| Compound | Case | Theory | Remark | Result |
|---|---|---|---|---|
| reduced-density amorphous InGaZnO4 (ρ = 4.75 g cm⁻³) | Zn atom (bonded to 4 O; 3.82 Å from the defect) at an O vacancy holding two H (charge 0; as two H on metals; the missing O was bonded to 2 In and 1 Ga; nearest metals Ga at 1.9 Å, In at 2.3 Å, In at 2.3 Å, In at 3.5 Å and Zn at 4.0 Å) | DFT-r2SCAN | such values missed their lab check; a learned potential made the glass | ⁶⁷Zn NQCC (C_Q) 22.1 MHz; asymmetry parameter η of the electric field gradient tensor 0.44 |
| amorphous gallium zinc oxide with an atomic Ga:Zn ratio of 1:2 | Zn atom (bonded to 5 O; to 4 O without the defect; 3.21 Å from the defect) at interstitial H (charge -1; as a hydroxyl; nearest metals Ga at 2.3 Å, Ga at 2.5 Å, Ga at 2.6 Å, Zn at 3.1 Å and Zn at 3.1 Å) | HSE06 on r2SCAN geometries | such values missed their lab check; a learned potential made the glass; metals trap two of the electrons, and in HSE06 such forms are almost never as stable as charge +1; the sign means little, as η is near 1 | ⁶⁷Zn NQCC (C_Q) -14.1 MHz |
| amorphous indium zinc oxide with an atomic In:Zn ratio of 1:2 | Zn atom (bonded to 4 O; 2.89 Å from the defect) at an O vacancy (charge 0; the missing O was bonded to 2 In and 2 Zn; nearest metals Zn at 1.7 Å, In at 1.8 Å, In at 2.1 Å, Zn at 2.9 Å and Zn at 3.5 Å) | HSE06 on r2SCAN geometries | such values missed their lab check; a learned potential made the glass; it may ionize in a larger cell | ⁶⁷Zn NQCC (C_Q) -29.7 MHz |
| amorphous In-Ga-Zn oxide (In:Ga:Zn = 5:1:6) | Zn atom (bonded to 5 O; 3.89 Å from the defect) at an O vacancy holding one H (charge +1; as H on metal; the missing O was bonded to 1 In, 1 Ga and 1 Zn; nearest metals Ga at 1.8 Å, In at 2.0 Å, Zn at 2.8 Å, In at 3.4 Å and Zn at 3.7 Å) | DFT-r2SCAN | such values missed their lab check; a learned potential made the glass | ⁶⁷Zn NQCC (C_Q) -13.0 MHz; asymmetry parameter η of the electric field gradient tensor 0.33 |